Simulation summary

[PBE] GdFePt (Imma), (001) biaxial strain, ε = -1.2%: longest distance from Gd to its first shell of neighbours = 3.320 Å, strain normal to the (001) plane = 1.186 %
[PBEsol] GdScO3 (Pnma), -0.8% uniaxial strain along [010]: longest distance from Gd to its first shell of neighbours = 2.826 Å, mean transverse strain = 0.215 %